MgZnO2 in Pmc2_1, Ru_{Zn} center, an ordered alloy; DFT-r2SCAN (remark: this charge state isn't settled); r_min(Ru–O), charge state q = +1: 2.01 Å; Ru off-site displacement, q = +1: 0.35 Å